Calculated properties

HSE06 + Boltzmann transport with a constant relaxation time run on La2PBr2 in P-3m1, r2SCAN structure (remark: the same calculation in r2SCAN missed its lab check on Hall coefficients for a constant mean free path; without dispersion, so weakly bound layers or chains may lie too far apart; so anisotropic that a polycrystal's value can lie far from the mean; numerically unsure, as it hardly conducts in one direction) finished: ordinary low-field Hall coefficient RH for B ∥ a at 295 K (negative for electrons) = -7.55 ×10⁻¹⁰ m³/C, RH (ordinary, B → 0, B ∥ c, T = 295 K, negative if electron-like) = -7.55 ×10⁻¹⁰ m³/C, 295 K ordinary Hall coeff. (low field, avg. over directions, − for electrons, + for holes) = -7.55 ×10⁻¹⁰ m³/C
r²SCAN run on Ga₂O₃ with an amorphous structure, 12 O atoms (those within 4 Å of the defect) at an O vacancy holding one H (charge -1; as H on metal; the missing O was bonded to 4 Ga; nearest metals Ga at 1.9 Å, Ga at 2.1 Å, Ga at 2.2 Å, Ga at 2.3 Å and Ga at 3.2 Å) (remark: not checked against measurements; a learned potential made the glass; metals trap two of the electrons, and in HSE06 such forms are almost never as stable as charge +1; without the cell's charged background, about 0.2 eV higher per unit of positive charge) finished: average defect-induced change in the initial-state O 1s binding energy of the same atoms = 0.08 eV
r²SCAN run on theta-Al2O3 in C2/m, N on O's site next to a vacancy of O, in the lowest form on its migration path (remark: a rival form or path lies close; not checked against measurements) finished: lowest principal value of the elastic dipole tensor for q = +1, EF = E_VBM (positive = expansive) = 1.2 eV, middle eigenvalue of the elastic dipole tensor, charge state +1, EF at the valence band maximum (positive for lattice expansion) = 3.5 eV, maximum eigenvalue of the elastic dipole tensor Pij for q = +1 and EF = E_VBM (positive = expansive) = 9.1 eV
r²SCAN run on wurtzite Ga₀.₇₅Sc₀.₂₅N containing 2.08 at.% lutetium relative to total cations, stress-free, one quasi-random Ga35Sc12LuN48 cell (remark: the same calculation in r2SCAN+rVV10 missed its lab check) finished: ε∞,⊥ = 5.69, out-of-plane optical dielectric constant (parallel to c) = 5.84
r²SCAN run on InGaZnO₄ with an amorphous structure, O atom (bonded to 1 In, 1 Ga and 1 Zn; to 1 In, 1 Ga and 2 Zn without the defect; 3.81 Å from the defect) at interstitial H (charge -1; as a hydroxyl; nearest metals Zn at 2.3 Å, Ga at 2.4 Å, Zn at 2.6 Å, Ga at 2.7 Å and Zn at 2.7 Å) (remark: such values missed their lab check; a learned potential made the glass; the structure isn't a minimum in HSE06; it may ionize in a larger cell; metals trap two of the electrons, and in HSE06 such forms are almost never as stable as charge +1; includes a lasting rearrangement of the glass) finished: oxygen-17 quadrupolar coupling C_Q = 3.36 MHz, ηQ = 0.73
rev-vdW-DF2//r²SCAN+rVV10 run on a-SiO₂ slab with 4.1 surface OH per nm², reaction O-H* + Ru(cymene)(chd) → O-Ru(cymene)(chd·H)* (Ru(cymene)(chd) = (1,3-cyclohexadiene)(p-cymene)ruthenium) at a full inhibitor layer of acetic acid (bound by AcOH + OH* → C2H3O2* + H2O; 3.4 per nm²), less one molecule per cell,, 1.45 nm² cell (remark: not checked against measurements; one patch of a glass that a learned potential made; the slab has a lower form) finished: reaction energy from the separated reactants to the adsorbed products = -0.13 eV
transition-state theory on RPBE//r²SCAN+rVV10 run on silicon (100) surface in the 2×1 reconstruction with one fluorine atom at each end of every dimer, etch step (*Si)2(*SiF)SiF + HF(g) → (*Si)(*SiF)SiF2 + *SiH (HF breaking the Si-Si back bond; biaxially strained by +2%), 1.23 nm² cell (remark: r2SCAN+rVV10 missed its lab check on barriers) finished: log10 of the reaction rate per free site in s⁻¹ from the gas phase at 1 Torr and 25 °C = -21.2, log10 of the reaction rate per free site in s⁻¹ from the gas phase at 1 Torr and 250 °C = -10.8, log10 of the reaction rate per free site in s⁻¹ from the gas phase at 1 Torr and 600 °C = -5.2
ωB97M-V//ωB97X-D3(BJ) run on the gas-phase dissociative electron attachment e⁻ + SnH2(OH2) → SnH(OH2) + H⁻ (remark: not checked against measurements) finished: thermodynamic energy threshold E_thr at 0 K = 1.99 eV
PBEsol + defect scattering theory run on ruthenium aluminide in Pm3̄m, Mg(Ru) (remark: not checked against measurements) finished: dilute-limit defect resistivity per at.% = 6.78 μΩ cm per at.%
optB88-vdW//rev-vdW-DF2 run on atomic F coadsorbed with 5.9 preadsorbed I atoms per nm² on Ru(0001), 1.02 nm² cell (remark: the same calculation in rev-vdW-DF2 missed its lab check on clean surfaces) finished: E_ads (negative if bound) = -4.32 eV, change in adsorption energy relative to the clean surface (positive = weaker binding) = -0.07 eV
HSE06 on r²SCAN geometries run on a-Ga-Zn-O (cation ratio Ga:Zn = 1:1), Ga atom (neighbours O at 1.86, 1.90 and 1.92 Å; nearest metal Zn at 2.92 Å; 1.91 Å from the defect) with the most spin in its sphere at an O vacancy (charge +1; the missing O was bonded to 1 Ga and 3 Zn; nearest metals Ga at 1.9 Å, Zn at 2.5 Å, Zn at 2.6 Å, Zn at 2.7 Å and Ga at 3.6 Å) (remark: a learned potential made the glass; this form is never the stable one in HSE06) finished: s-orbital spin population in the atom's PAW sphere = 0.170 electrons, p-electron spin moment of the atom within its PAW sphere = 0.121 electrons, d spin density integrated over the atom's PAW sphere = 0.005 electrons
optB86b-vdW on r²SCAN geometries run on tantalum disilicide in P6₂22, Cu(Si), rich limits set by the pure elements or spontaneous vacancies, ignoring other compounds (remark: not checked against measurements) finished: defect formation energy of dissolved Cu, Ta-rich chemical potentials, bulk Cu reference = 0.04 eV, defect formation energy of dissolved Cu, Si-rich chemical potentials, bulk Cu reference = 0.72 eV
r²SCAN with HSE06 band edges run on α-Si3N4 in P31c, As on N's site, on the 6c site with 3 Si neighbours at a mean 1.73 Å, with the pure elements as reservoirs (remark: not converged with the cell's size; not checked against measurements) finished: midgap formation energy = 6.19 eV, q minimizing the formation energy E_f(q) at EF = Eg/2 above the VBM = 0.00 e
RPBE ΔSCF on r²SCAN+rVV10 geometries run on Mo(110) surface with a 1/2 ML (2×1) oxygen overlayer in threefold sites, surface Mo atom (bonded to H, 2 O and 10 Mo; 1.1 Å below the adsorbate-free surface's top heavy atom) beside reacted SiH4 (split into SiH3 (on O) and H (on Mo)), coverage 0.89 per nm² (remark: its lab check passed, but had no case like this; other products may be lower) finished: Mo 3d5/2 core-level binding energy relative to EF (calibrated against one experimental peak) = 228.13 eV, Mo 3d5/2 BE shift from the substrate signal = 0.24 eV
r²SCAN + harmonic transition-state theory run on near-interface O vacancy in HfSiO₄/Si(001), 0.4 Å into the amorphous HfSiO4 from interface 1, the upper (001) face of Si against HfSiO4, total charge +1, reaction: H in the O vacancy → the vacancy + H on a nearby anion (remark: one path at one site in one model; only H's modes are counted; no tunnelling; not checked against measurements) finished: kf,H/kf,D at 125 °C = 1.8, kf,H/kf,D at 400 °C = 1.6
r²SCAN + Boltzmann transport run on SrAg₅ in P6/mmm (remark: this method missed its lab check) finished: phonon-limited electrical resistivity along a at 373 K = 13.0 uOhm cm, c-axis phonon-limited resistivity at 373 K = 5.83 uOhm cm, phonon-limited electrical resistivity at 373 K, averaged over directions = 9.23 uOhm cm
PBE0-D3(BJ)//ωB97X-D3(BJ) run on gas-phase dissociative electron attachment e⁻ + Ir(CO)(CNMe) → Ir(CO)⁻ + CNMe, CNMe: methyl isocyanide (remark: not checked against measurements; includes a large, rough spin-orbit shift) finished: thermodynamic energy threshold E_thr at 0 K = 1.28 eV
scalar-relativistic r²SCAN run on two-atom system of uncharged Zn and Pb in free space, lowest electronic state found, positive if the Pb end is positive finished: dipole moment at R = 2.4 Å = -1.01 D
LAK run on Mo3Pt2N in P4132, r2SCAN structure finished: vF (Fermi-surface average) = 2.32 ×10⁵ m/s
CCSD(T)//PBE0-D3(BJ) run on gas-phase reaction PMe2I → PMe2 + I finished: ΔH_diss(298 K) of the bond = 226.0 kJ mol⁻¹
ωB97M-V//ωB97X-D3(BJ) run on gas-phase dissociative ionization e⁻ + TaF5(SMe2) → TaF4(SMe2) + F⁺ + 2 e⁻ (remark: not checked against measurements) finished: thermodynamic energy threshold E_thr at 0 K = 23.61 eV
r²SCAN+rVV10 run on hydroxylated bixbyite In₂O₃(111) with a bridging OH coverage of 3.4 per nm², in which 0.6 OH per nm² have been replaced by F, 1.78 nm² cell finished: q_In from Bader analysis before modification, averaged over surface In that will bond to 1 added F = 1.97 e, mean QTAIM (Bader) atomic charge of surface In in the modified surface, 1 added F attached = 1.99 e, mean In–O back-bond length before modification, for back bonds that stay intact, surface In bonded to 1 of the added F = 2.204 Å, mean In–O back-bond length after modification, intact back bonds of surface In bonded to 1 added F = 2.196 Å
ωB97M-V//ωB97X-D3(BJ) run on product-complex minimum on the gas-phase potential energy surface for CH₃CH₂OH + Si(O)(OSiH₃)₃ → CH₂CH₂OH + Si(OH)(OSiH₃)₃, doublet; second reactant: a molecular model of a non-bridging oxygen, which is an Si-O radical; surface modeled: silica (remark: not checked against measurements) finished: H(298 K) − ΣH(free reactants, 298 K) = -117.8 kJ mol⁻¹
scalar-relativistic LDA run on two-atom system of uncharged B and Mn in free space, lowest electronic state found, classical scattering by the repulsive part of the potential, by centre-of-mass energy (remark: not checked against measurements) finished: cross section for momentum transfer at an energy of 100 eV = 1.73 Å², cross section for momentum transfer at an energy of 300 eV = 0.982 Å², cross section for momentum transfer at an energy of 1000 eV = 0.426 Å², cross section for momentum transfer at an energy of 3000 eV = 0.171 Å²